Simulation summary

transition-state theory on HSE06-D3(BJ)//r2SCAN+rVV10 gives the reaction SnH4(g) → SnH3* + H* (dissociative adsorption) at two bonded surface atoms (bare Si and bare Si) on otherwise H-covered Si(110) (1.25 nm² cell) (remark: r2SCAN+rVV10 missed its lab check on barriers) a log₁₀ of the first-order rate constant for reaction from the adsorbed state, in s⁻¹, at 400 °C of 11.5, a log₁₀ of the first-order rate constant for reaction from the adsorbed state, in s⁻¹, at 600 °C of 11.6, a log₁₀ of the first-order rate constant for reaction from the adsorbed state, in s⁻¹, at 800 °C of 11.7 and a log₁₀ of the first-order rate constant for reaction from the adsorbed state, in s⁻¹, at 1000 °C of 11.8.

ωB97M-V//ωB97X-D3(BJ) predicts that gaseous PtBr4 (name: platinum tetrabromide) (remark: the singlet is spin-contaminated, so the true gap is probably about twice this; a ground state's spin is unsure) has a singlet–triplet electronic energy gap (E_S − E_T) of 0.06 eV.

DFT (r2SCAN) gives C on O's site next to Cl on O's site in alpha-Al2O3 (R-3c) (charge +1) (remark: such values missed their lab check) an initial-state O 1s core-level binding energy shift relative to the pristine crystal for an atom 2.4 Å from the defect center of -0.24 eV, an initial-state O 1s core-level binding-energy shift relative to the perfect crystal (single atom 2.5 Å from the defect center, lower value of the 2 inequivalent sites at that distance) of 0.27 eV, an initial-state O 1s core-level shift (CLS, binding-energy scale) from pristine bulk for one atom in the shell 2.5 Å from the defect center, higher in value of the shell's 2 site classes of 0.35 eV, an initial-state O 1s core-level binding energy shift relative to the pristine crystal for an atom 2.6 Å from the defect center of 0.35 eV, an initial-state O 1s core-level binding energy shift relative to the pristine crystal for an atom 3.1 Å from the defect center of 0.47 eV and an initial-state O 1s core-level binding energy shift relative to the pristine crystal for an atom 3.2 Å from the defect center of 0.59 eV.

r2SCAN on PBEsol geometries predicts that randomly placed Al vacancies in TiAl (P4/mmm) (5.9 per 100 lattice sites, or 12% of the Al sites) has a rough proportion of the projected density of states (PDOS) at the Fermi energy due to titanium of 98 % and a rough proportion of the projected density of states (PDOS) at the Fermi energy due to aluminum of 2 %.

ωB97M-V//r2SCAN+rVV10 predicts that the reaction O-H* + TiCl4 → O-TiCl3* + HCl on amorphous TiO2 with 4.1 OH/nm² (1.46 nm² cell) (remark: not checked against measurements; one patch of a glass that a learned potential made) has a ΔE_rxn (separated reactants → adsorbed products) of -1.33 eV, a reaction energy to the fully separated products, referenced to the separated reactants of -0.86 eV and a desorption energy E_des of the gas-phase product of 0.47 eV.

optB88-vdW//rev-vdW-DF2 gives the bond scission of adsorbed SiH2CH3 that gives SiHCH3* and H* on copper (111) (remark: not checked against measurements) a surface reaction energy ΔE, each adsorbate in its own cell of 0.10 eV.

r2SCAN+rVV10 gives polar orthorhombic (Pca21) Hf0.5Zr0.5O2 with Al on 6.25% of the cation sites and compensating vacancies on 1.56% of the O sites (clamped to the polar phase's (111) plane at 0% biaxial strain, in its own lowest orientation, one quasi-random Hf15Zr15Al2O63 cell) a V per cation of 33.21 Å³ and a mean biaxial stress (tension positive) of -0.1 GPa.

r2SCAN+rVV10 gives Zn0.67Mg0.33O with 8.33% cation-site Sr doping in the layered-hexagonal (h-BN-type) phase, layers held planar (stress-free, one quasi-random Zn28Mg16Sr4O48 cell) an average QTAIM atomic charge of Zn of 1.29 e, an average QTAIM atomic charge of Mg of 1.74 e, an average QTAIM atomic charge of Sr of 1.50 e and an average QTAIM atomic charge of O of -1.46 e.

ωB97M-V/SMD//B3LYP-D4 predicts that the aqueous cleavage of the Si-N bond of Si(OH)2-NH in the ring Si(OH)2NH(SiH2NH)3 (a cluster model of silicon nitride) by HF with H3O⁺ (3 further explicit waters, etchant at 1 mol/L, its parts already together, associative path) (remark: this method missed its lab check) has a ΔG of the reactant complex vs. separated reactants (25 °C) of 8.7 kJ/mol, a Gibbs energy of activation for TS1 measured from the separated reactants (Si-F formation and H transfer, 25 °C) of 27.5 kJ/mol, a ΔG_IM relative to the sum of the isolated reactants (adduct intermediate, T = 25 °C) of -14.9 kJ/mol, a ΔG‡(TS2) with respect to the separated reactants for Si–N bond scission at 25 °C of -8.3 kJ/mol and a ΔG of the product complex vs. separated reactants (25 °C) of -74.4 kJ/mol.

optB88-vdW//r2SCAN+rVV10 gives the reaction MoCl5 → MoCl4* + Cl* at a full inhibitor layer of aniline (bound by aniline + OH* → C6H6N* + H2O; 4.2 per nm²), less one molecule per cell, on amorphous HfO2 with 6.7 OH per nm² (1.19 nm² cell) (remark: not checked against measurements; from a constrained structure, not a true saddle; one patch of a glass that a learned potential made) a transition-state energy relative to the separated reactants of -0.99 eV, a transition-state energy relative to the adsorbed state of 0.60 eV and a change in transition-state energy on inhibition, inhibited minus uninhibited, most favourable site on each surface of 1.38 eV.

r2SCAN-D4//PBE0-D3(BJ) predicts that the gas-phase reaction Ti(C5Me5)(NEtMe)3 → Ti(C5Me5)(NEtMe)2 + NEtMe (remark: not checked against measurements) has a BDE at 298 K of 259.7 kJ/mol.

B3LYP-D4/C-PCM gives the second transition state of F⁻ attack on the SiCN model cluster Si(NH2)3-NHCH3 in aqueous solution (Si–N cleavage pathway) (3 further explicit waters, etchant at 1 mol/L, associative path; at this point: H transfer) a Si-N bond distance (bond to the leaving group) of 1.907 Å and an imaginary frequency magnitude of 959 1/cm.

DFT-PBEsol predicts that complex of one Hf atom on an Al site and one Al vacancy in Al3Hf (I4/mmm) (D022 structure) (remark: not checked against measurements; its lowest form is Hf vacancy plus 2 × Hf on Al's site) has a pairing energy for Hf vacancy and 2 × Hf on Al's site (positive if bound) of 1.46 eV.

DFT (r2SCAN) predicts that the intrinsic stacking fault on (111) in ZnS (F-43m) (with 10×10²⁰ free holes per cm³) (remark: not checked against measurements) has a planar fault energy of 13.4 mJ/m².

r2SCAN on HSE06 geometries gives N replacing O (NO) in bixbyite diindium trioxide (charge 0, spin 1/2, about C1 symmetry, nucleus: In with 5 O at 2.17 to 2.21 Å and 1 N at 2.19 Å, 2.19 Å from the atom with the most spin) a C_Q(¹¹⁵In) of 168 MHz and a Voronoi spin population of the atom of -0.004 electrons.

r2SCAN ΔSCF on r2SCAN+rVV10 geometries gives an O atom (bonded to C and Hf, and to 2 Mo of the surface) of intact adsorbed Hf(OMe)4 on Mo(110), with half a layer of O in threefold hollows (2×1) (coverage 0.89 per nm²) (remark: not checked against measurements) a core-level O 1s binding-energy shift (relative to O bonded to C and Hf in gaseous Hf(OMe)4, after adding the adsorbate-free surface's work function) of -0.33 eV, an initial-state part of the O 1s shift (relative to O bonded to C and Hf in gaseous Hf(OMe)4, after adding the adsorbate-free surface's work function) of 2.30 eV and a final-state (screening) part of the O 1s shift (relative to O bonded to C and Hf in gaseous Hf(OMe)4, after adding the adsorbate-free surface's work function) of -2.63 eV.